Calculated properties

[r2SCAN] (110) Mn3Ni20P6 surface (space group Fm-3m): surface energy = 1.95 J/m²
[r2SCAN] (310) Nb3V surface (space group Cmcm): surface energy = 2.32 J/m²
[the study of adsorption in HSE06+D4 (starting from r2SCAN's structures)] (102) stannite CuZn2InSe4 surface: HSE06-D4 adsorption energy of CO = -0.68 eV
[r2SCAN] (20-3) Zr2Cu surface (space group C2/m): WF = 3.97 eV
[r2SCAN] spinel CdV2O4: E_form = -2.26 eV atom⁻¹
[r2SCAN] Cu2Ga2SeS3 (space group C2), (001) surface: surface energy = 0.54 J/m²
[DD-RSH-CAM with spin-orbit coupling] MgZn4O5 (space group P3m1): calculated bandgap energy = 4.33 eV; vs expt.: Zn0.8Mg0.2O (alloy, wurtzite, P63mc): optical gap = 3.75 eV (film, 300 K, nominal composition, Mg fraction 0.1725 by EDX, Tauc plot of absorption)
[PBEsol] TiZn4 (space group Imma): calculated density = 7.18 g cm⁻³, E_compound − E_competing phases = 16 meV atom⁻¹, D(E_F) = 0.57 per eV per atom
[a hydrogen-like model (on r2SCAN+rVV10's band mass)] CdSb2 (space group I4_122), fluorine in an interstitial position (remark: a hydrogen-like estimate): donor level below the CBM (HSE06) = 0.00 eV, deepest defect level from the nearest band edge (HSE06) = 0.00 eV
[r2SCAN] (001) Bi5O2S5 surface (space group C2/m): surface energy = 0.19 J/m²
[HSE06] BaPbTi2O6 (space group Pmm2): calculated E_g (direct) = 3.94 eV, calculated density = 6.66 g cm⁻³
[HSEsol] Zn16Be16Te31Se (space group Imm2): calculated bandgap energy = 2.43 eV